3C-SiC (F-43m, no. 216), H_C, 1E20 defects/cc, defect charge +3, free-carrier scattering off
functional: r2SCAN + T-matrix and Boltzmann transport
remark: this method missed its lab check on dopants that give free carriers; the defect's scattering is probably a little low; rough, as an atom is too loosely held to be harmonic
relative lowering of the 300 K lattice thermal conductivity: 64 %
additional thermal resistivity at 300 K: 3.6 m K/kW